First-principles data

GGA-PBEsol predicts that Cr at the Σ5 (001) twist boundary in face-centred cubic Rh (areal solute density 1/0.72 nm⁻²) (remark: the same calculation in r2SCAN missed its lab check) has a minimum segregation energy over all sites, relative to a substitutional site in bulk Rh (negative if bound) of -0.12 eV.